tantalum hemicarbide (P-3m1, no. 164), B interstitial (B_i), another low site, B takes a site of C and pushes that atom out, B next to 6 Ta and 1 C, host C displaced off the lattice sites, 0.11 Å from the nearest ideal C site by r2SCAN+rVV10 on rescaled r2SCAN geometries (remark: not checked against measurements) → energy relative to the most stable r2SCAN site (B with 6 Ta and 2 C neighbors) excluding zero-point energy 0.01 eV
vanadium disilicide (P6_222, no. 180), O interstitial (O_i), another low site, O next to 2 Si and 1 V, 1.39 Å from the nearest ideal Si site by r2SCAN meta-GGA (remark: not checked against measurements) → energy relative to the most stable r2SCAN site (O with 2 Si and 2 V neighbors) excluding zero-point energy 0.05 eV
molybdenum monocarbide (P-6m2, no. 187), F interstitial (F_i), another low site, F takes a site of C and pushes that atom out, F next to 6 Mo and 3 C, host C displaced off the lattice sites, 0.43 Å from the nearest ideal C site by PBEsol on rescaled r2SCAN geometries (remark: not checked against measurements) → energy relative to the most stable r2SCAN site (F with 3 Mo and 6 C neighbors) excluding zero-point energy -0.16 eV
ditantalum nitride (P-31m, no. 162), He interstitial (He_i), another low site, He next to 4 Ta and 1 N, 1.72 Å from the nearest ideal Ta site by PBEsol on rescaled r2SCAN geometries (remark: not checked against measurements) → energy relative to the most stable r2SCAN site (He with 3 Ta and 3 N neighbors) excluding zero-point energy -0.04 eV
titanium silicon carbide (P6_3/mmc, no. 194), H interstitial (H_i), another low site, H next to 3 Ti and 3 Si and 1 C, 2.03 Å from the nearest ideal Si site by RPBE on rescaled r2SCAN geometries (remark: not checked against measurements) → energy relative to the most stable r2SCAN site (H with 2 Ti and 3 Si neighbors) excluding zero-point energy 0.07 eV